Simulation summary

crystal, symmetry, functional, density of electronic states at ε_F [per eV per atom]
tetragonal Sr11Sb10, No. 139, r2SCAN+rVV10, 0.31
rhombohedral Bi2Au9La, No. 166, r²SCAN, 0.39
monoclinic AmSeS, No. 14, r²SCAN, 1.04
hexagonal AlFe3Ta2, No. 194, r²SCAN, 0.53
orthorhombic Mo5W6Ta, No. 71, r²SCAN, 0.41
tetragonal GaFe6Ti, No. 123, r²SCAN, 0.43
antiperovskite AlLa3C, -, r²SCAN, 0.62
rhombohedral SnY8As3Te4, No. 166, r2SCAN+rVV10, 0.36